DFT results

| formula | space group | case | method | remark | result |
|---|---|---|---|---|---|
| Bi<sub>5</sub>SiS<sub>4</sub> | I4/m, no. 87 | - | HSE06 | - | E<sub>f</sub> 0.02 eV per atom |
| HfO<sub>3</sub> | Cmcm, no. 63 | -0.5% (010) biaxial strain | rev-vdW-DF2 | - | effective mass of electrons 0.98 m_e |
| BeCdHgSe<sub>3</sub> | P3m1, no. 156 | - | MVS | - | directional harmonic mean hole mass ⟨1/m<sub>h</sub>*⟩⁻¹ 0.382 m_e |
| C<sub>32</sub>H<sub>34</sub>N<sub>2</sub>O<sub>2</sub>S<sub>2</sub> | P-1, no. 2 | under 3 GPa | r2SCAN+rVV10 | doubtful | directional harmonic mean hole mass ⟨1/m<sub>h</sub>*⟩⁻¹ 8.117 m_e |
| CrRuFeGa | F-43m, no. 216 | with the lattice vectors of CrRuFeAl | WC | - | magnetic moment 0.26 μ_B/atom |
| Rh2Co3 | I4/mmm | - | LDA | doubtful: it includes the strain energy of another functional's geometry | E<sub>f</sub> 0.08 eV per atom |
| MnPtCu2 | I4/mmm | spins up-up-down | PBEsol | - | electronic density of states near the Fermi level (within about 0.4 eV) 0.493 states/eV per atom; spin polarisation near the Fermi level -8.59 %; largest on-site spin moment 3.618 μB; energy relative to the ferromagnetically initialized state 87.11 meV per Mn atom |
| C<sub>12</sub>H<sub>7</sub>NO<sub>3</sub> | P-1, no. 2 | - | HISS | - | calculated direct gap E<sub>g</sub>,dir 3.329 eV |
| Al<sub>3</sub>BP<sub>4</sub> | R3m, no. 160 | - | rMGGAC | - | calculated band gap 1.82 eV |
| In5Ga3Te8 | P3m1 | - | PET-OMAD-S+D3(BJ) (machine-learned potential) | - | E<sub>f</sub> -0.21 eV per atom |
| ordered SnS<sub>0.75</sub>Te<sub>0.25</sub> | C2/m, no. 12 | with the lattice vectors of Ge<sub>4</sub>S<sub>3</sub>Te | r2SCAN | - | electronic density of states near the Fermi level (within about 0.2 eV) 0.037 states/eV per atom |
| BaSrLaFeO6 | F-43m | - | r2SCAN | not the ground state | calculated band gap 1.01 eV |
| AgCu<sub>2</sub>GaTe<sub>4</sub> | Amm2, no. 38 | - | PET-OMat-S (machine-learned potential) | - | configurational energy (I-42m ordering taken as zero) 5.488 meV atom⁻¹ |
| C<sub>6</sub>H<sub>11</sub>NO<sub>5</sub> | P1, no. 1 | - | HSE06+BSE | - | binding energy of the first direct exciton 3.376 eV; first bright exciton energy E<sub>X</sub> 5.893 eV; refractive index at 589 nm including excitonic effects 1.621 |
| Li<sub>3</sub>AgLu<sub>4</sub>S<sub>8</sub> | P-3m1, no. 164 | - | PET-OMat-S (machine-learned potential) | - | E<sub>f</sub> -1.69 eV per atom |
| CH<sub>7</sub>N<sub>7</sub>O<sub>4</sub> | Pc, no. 7 | +1.2% (001) biaxial strain | HSE06+D3(BJ) | - | calculated direct gap E<sub>g</sub>,dir 3.902 eV |